DFT results

| crystal | symmetry | method | result |
|---|---|---|---|
| tetragonal LaOCl | P4/nmm | HSE | calculated smallest direct band-gap energy E_g,dir 5.70 eV |
| RbSbO2 | C2/c | HSE | calculated smallest direct band-gap energy E_g,dir 3.32 eV; D_calc 4.55 g/cc; E_hull (compound itself excluded from the hull) -42 meV atom⁻¹ |